First-principles data

Q: What does DFT-r2SCAN give for the (11-20) surface of Ta3Nb3Sn2 (R32)?
A: The surface energy is 2.15 J/m².

Q: What does r2SCAN+rVV10 give for Ag2GeTe2Se(100) surface (Cmc2_1)?
A: The surface energy is 0.24 J/m².

Task: estimate the r2SCAN+rVV10 result for the (02-21) surface of In4SnSe8 (R3m).
Answer: surface energy 0.38 J/m²

Q: What does DFT-r2SCAN give for MgCdO2(210) surface (Pna2_1)?
A: The surface energy is 1.19 J/m².

Task: estimate the r2SCAN+rVV10 result for the (201) surface of Li2MgBr4 (Cmmm).
Answer: surface energy 0.26 J/m²

Task: estimate the DFT-r2SCAN result for wurtzite GaSb(21-30) surface.
Answer: surface energy 0.50 J/m²

Task: estimate the DFT-r2SCAN result for VFe14Al(111) surface (Cmmm).
Answer: surface energy 2.46 J/m²

Task: estimate the DFT-r2SCAN result for Sc2Zr2O7(211) surface (Fd-3m) (remark: perhaps lowered by a distortion).
Answer: surface energy 0.94 J/m²